Computed values

Within GGA-PBEsol, a single Sn adatom on Rh(111) (unreacted with the surface) (remark: the same calculation in r2SCAN+rVV10 missed its lab check; the program warned about an electronic state) is found to have a binding energy relative to the free atom (positive = bound) of 5.02 eV.

Within rev-vdW-DF2, a single Ru adatom on Si(111), with one H on each top Si atom (including any reaction with the surface) (remark: the same calculation in r2SCAN+rVV10 missed its lab check; an atom lies within the surface; it reacts with the surface, and a lower structure may well be missing) is found to have a binding energy relative to the free atom (positive = bound) of 5.14 eV.

an isolated Fe atom adsorbed on the basal plane of single-layer 1T-SnS2 (reacted surface configurations included) was studied in r²SCAN+rVV10 (remark: this method missed its lab check; it reacts with the surface, and a lower structure may well be missing), where its binding energy relative to the free atom (positive = bound) equals 3.70 eV.

Within HSE06+D3(BJ)//r²SCAN+rVV10, a single Sb adatom on monolayer MoTe2 (unreacted on the surface) (remark: the same calculation in r2SCAN+rVV10 missed its lab check) is found to have a binding energy relative to the free atom (positive = bound) of 0.68 eV.